DFT results

Crystal & Symmetry & Case & Functional & Remark & Result \\
\hline
non-crystalline In–Ga–Zn oxide with [In]:[Ga]:[Zn] = 2:1:2 & - & Ga atom (bonded to 4 O; 3.96 Å from the defect) at an O vacancy (charge 0; the missing O was bonded to 2 In and 1 Zn; nearest metals In at 1.7 Å, In at 1.9 Å, Zn at 2.0 Å, Zn at 2.9 Å and Ga at 3.6 Å) & LAK on r²SCAN geometries & such values missed their lab check; a learned potential made the glass & gallium-71 quadrupolar coupling C_Q -16.4 MHz \\
4H-CSi & P63mc & point defect Cu_Si, Si_h site, net magnetic moment 2 μB when the charge is +1 and 3 μB when it is 0 & r²SCAN + one-dimensional multiphonon theory with HSE06 coupling & the spin is unsure; one charge would lose its carrier to a band; such values missed their lab check badly, and real capture can be far faster & hole capture cross section by direct multiphonon emission at 300 K for the defect in charge state 0 1.7e-15 cm² \\
amorphous In-Zn-O with In:Zn = 1:1 & - & In atom (bonded to 5 O at 2.08 to 2.20 Å), non-defective cell, melt-quench realization 7 & LAK on r²SCAN geometries & such values missed their lab check, which had only other elements; a learned potential made the glass & ¹¹⁵In NQCC (C_Q) 285 MHz \\
V_O with 2 N substituting for 2 adjacent O, near the amorphous La2O3/amorphous SiO2 interface & - & within non-crystalline La2O3, 0.5 Å from interface no. 1 & HSE & one site in one model; a metastable level; involves a charge at which the stack's own anions bond to each other; this method missed its lab check & +2/+1 trap level above the valence band edge of amorphous La2O3 1.76 eV \\
reaction 3 Al(CH3CH(CH2)CH3)3(g) + 1/2 [Cu(Me-amd)]2(g) → CuAl2(s) + Al(CH3CH(CH2)CH3)2(Me-amd)(g) + 7 CH3C(CH2)CH3(g) + 7/2 H2(g) & - & Me-amd: N,N'-dimethylacetamidinate & optB88-vdW//rev-vdW-DF2 & this method missed its lab check, putting depositions too far uphill & electronic energy of reaction 2.62 eV; reaction Gibbs energy at 200 °C with all gaseous species at partial pressures of 1 bar -3.99 eV; reaction Gibbs energy at 300 °C with all gaseous species at partial pressures of 1 bar -5.16 eV; reaction Gibbs energy at 400 °C with all gaseous species at partial pressures of 1 bar -6.34 eV \\
amorphous Ga-Zn oxide (Ga:Zn = 1:2) & - & Ga atom (bonded to 5 O; 3.90 Å from the defect) at an O vacancy holding one H (charge +1; as H on metal; the missing O was bonded to 2 Ga and 1 Zn; nearest metals Zn at 1.9 Å, Ga at 2.0 Å, Ga at 2.4 Å, Zn at 3.2 Å and Ga at 3.3 Å) & LAK on r²SCAN geometries & such values missed their lab check; a learned potential made the glass & gallium-71 quadrupolar coupling C_Q -20.2 MHz \\
AlN (0001) slab carrying 0.75 F per top Al plus 1.0 adsorbed HF per nm² & - & removal of one surface atom as AlF3(g), 1.00 nm² surface cell & HSE06//r²SCAN+rVV10 & not checked against measurements; a rebuilt layer, which a real surface needn't reach; an upper bound; the polar slab has an unscreened field & energy of removal at the most favourable site found, using surface ligands where any are needed 5.36 eV \\
Al3As4In & P-43m & point defect Ba_In, chemically ordered alloy, growth conditions giving the lowest formation energy, Δμ(Ba) = -2.64 eV, Δμ(In) = -0.63 eV with respect to elemental Ba and In & r²SCAN with HSE06 band edges & not checked against measurements & formation energy E_f of the defect with charge +2 for a Fermi level at the top of the valence band 3.00 eV; formation energy E_f of the defect with charge +1 for a Fermi level at the top of the valence band 2.96 eV; formation energy E_f of the defect with charge -1 for a Fermi level at the top of the valence band 4.37 eV; midgap formation energy 3.30 eV \\